Simulation summary

Task: estimate the DFT-PBEsol result for the (100) surface of IrB2 (space group Pmmn) (6.3 Å film).
Answer: near-Fermi-level density of states (DOS, window half-width ≈ 0.2 eV) 0.239 states/eV per atom

Q: What does DFT (LDA) give for a (100)-oriented surface of monoclinic CaZn<sub>3</sub>Ge<sub>2</sub> (space group No. 12) (14.4 Å film)?
A: The near-Fermi-level density of states (DOS, window half-width ≈ 0.2 eV) is 0.330 states/eV per atom.

Q: What does HISS give for a (110)-oriented surface of tetragonal ScSbSe (space group No. 129) (8.0 Å film)?
A: The near-Fermi-level density of states (DOS, window half-width ≈ 0.2 eV) is 0.312 states/eV per atom.

Q: What does SOGGA give for a (100)-oriented surface of monoclinic Rh<sub>3</sub>Pt<sub>7</sub> (space group No. 12) (13.7 Å film)?
A: The near-Fermi-level density of states (DOS, window half-width ≈ 0.2 eV) is 1.907 states/eV per atom.

Task: estimate the r2SCAN+SOC result for a (110)-oriented surface of orthorhombic Sc<sub>5</sub>Si<sub>2</sub>Te<sub>2</sub> (space group No. 64) (12.9 Å film).
Answer: near-Fermi-level density of states (DOS, window half-width ≈ 0.2 eV) 0.958 states/eV per atom

Q: What does DFT-PBEsol give for a (10-10)-oriented surface of hexagonal NbMnAs (space group No. 189) (11.1 Å film) (remark: not the ground state; doubtful)?
A: The near-Fermi-level density of states (DOS, window half-width ≈ 0.2 eV) is 0.800 states/eV per atom, the spin polarization ratio near the Fermi energy is -16.74 % and the maximum site-projected spin moment is 2.962 Bohr magnetons.

Q: What does BEEF-vdW give for a (101)-oriented surface of tetragonal Mg<sub>4</sub>AgGa<sub>5</sub> (space group No. 123) (6.0 Å film) (remark: doubtful)?
A: The near-Fermi-level density of states (DOS, window half-width ≈ 0.2 eV) is 0.321 states/eV per atom.

Task: estimate the WC result for D019 Ni<sub>3</sub>Sn.
Answer: near-Fermi-level density of states (DOS, window half-width ≈ 0.2 eV) 0.615 states/eV per atom

Task: estimate the DFT-r2SCAN result for cubic ScTaRuFe (space group No. 216).
Answer: near-Fermi-level density of states (DOS, window half-width ≈ 0.2 eV) 0.191 states/eV per atom

Task: estimate the MVS result for the (11-20) surface of CaPtAs (space group P-6m2) (6.3 Å film).
Answer: near-Fermi-level density of states (DOS, window half-width ≈ 0.2 eV) 0.732 states/eV per atom

Task: estimate the HISS result for the (110) surface of HfZr3CN3 (space group P4mm) (9.1 Å film).
Answer: near-Fermi-level density of states (DOS, window half-width ≈ 0.2 eV) 0.202 states/eV per atom

Q: What does DFT-HSE06 give for the (110) surface of Sc5PtNi4 (space group P4/mmm) (8.9 Å film) (remark: doubtful)?
A: The near-Fermi-level density of states (DOS, window half-width ≈ 0.2 eV) is 0.516 states/eV per atom.